First-principles data

r²SCAN run on PdIr2Mg8 (Immm) finished: closest Mg–Ir contact distance = 2.71 Å, dNN(Mg–Mg) = 2.72 Å, closest Mg–Pd contact distance = 2.82 Å
r²SCAN+rVV10 run on LaCs3Cl6 (C2/c) finished: closest La–Cl contact distance = 2.75 Å, closest Cs–Cl contact distance = 3.36 Å
r²SCAN+rVV10 run on hafnium(III) bromide (P6_3/mcm) finished: closest Hf–Br contact distance = 2.67 Å
r²SCAN run on W2Ba2N5 (C2/m) finished: closest W–N contact distance = 1.78 Å, closest Ba–N contact distance = 2.69 Å
r²SCAN run on MnLaN3 (P-1) finished: dNN(N–N) = 1.26 Å, closest Mn–N contact distance = 1.79 Å, closest La–N contact distance = 2.48 Å
r²SCAN run on ordered Hf1.5Zr0.5Ni (Cmcm) finished: dNN(Ni–Ni) = 2.61 Å, closest Hf–Ni contact distance = 2.69 Å, closest Zr–Ni contact distance = 2.79 Å
r²SCAN run on AlInRh4Fe2 (P4/mmm) finished: closest Fe–Rh contact distance = 2.58 Å, closest Rh–Al contact distance = 2.58 Å, closest Rh–In contact distance = 2.70 Å
r²SCAN run on SrPd2Cu3 (P6/mmm) finished: closest Pd–Cu contact distance = 2.59 Å, closest Sr–Pd contact distance = 3.03 Å
r²SCAN+rVV10 run on LaSrTlCl6 (P-31c) finished: closest La–Cl contact distance = 2.80 Å, closest Sr–Cl contact distance = 2.89 Å, closest Tl–Cl contact distance = 3.18 Å
r²SCAN+rVV10 run on potassium chloropalladite (P4/mmm) finished: closest Pd–Cl contact distance = 2.32 Å, closest K–Cl contact distance = 3.19 Å
r²SCAN+rVV10 run on Rb5CuCl6 (C2/m) finished: closest Cu–Cl contact distance = 2.17 Å, closest Rb–Cl contact distance = 3.15 Å
r²SCAN+rVV10 run on LaCsSiSe4 (P2_1) finished: closest Si–Se contact distance = 2.24 Å, closest La–Se contact distance = 3.04 Å, closest Cs–Se contact distance = 3.57 Å
r²SCAN+U run on IrZn2CuO6 (P2_1/c) finished: closest Cu–O contact distance = 1.85 Å, closest Ir–O contact distance = 1.89 Å, closest Zn–O contact distance = 1.99 Å
r²SCAN run on In3AgBa2Ge4 (P-4m2) finished: closest In–Ge contact distance = 2.69 Å, closest Ag–Ge contact distance = 2.81 Å, closest Ba–Ge contact distance = 3.65 Å
r²SCAN run on Pt5PdMg4 (Pmmm) finished: closest Mg–Pt contact distance = 2.69 Å, closest Pd–Pt contact distance = 2.77 Å
r²SCAN+rVV10 run on Ga2SrI4 (C2/m) finished: closest Ga–I contact distance = 3.11 Å, closest Sr–I contact distance = 3.27 Å